When a Hf atom (in Cl3HHfInO2; bonded to O and 3 Cl, and to O of the surface) of the adsorbed product of the step In-O-H* + HfCl4 → In-O-HfCl3* + HCl (earlier: InMe3 binds at O-H and loses Me as CH4, then H2O replaces the grafted group's Me with OH, releasing CH4 (twice)) on α-cristobalite SiO2(101) with 4.9 single silanols per nm² (coverage 0.61 per nm²) is calculated with PBEsol ΔSCF on r2SCAN+rVV10 geometries (remark: not checked against measurements; the product may have lower forms; less sure for a transition metal in a compound), the Hf 4f7/2 binding energy shift relative to Hf bonded to 4 Cl in gas-phase HfCl4 is -1.47 eV.